Computed values

[LAK on r2SCAN geometries] amorphous InGaZnO₄, Ga atom (bonded to 5 O; 3.99 Å from the defect) at interstitial H (charge -1; as H on metal; nearest metals Zn at 1.7 Å, In at 1.9 Å, Zn at 2.4 Å, In at 3.1 Å and Ga at 3.5 Å) (remark: such values missed their lab check; a learned potential made the glass; usually not the lowest form at this charge): C_Q (e²qQ/h) of ⁷¹Ga = -27.0 MHz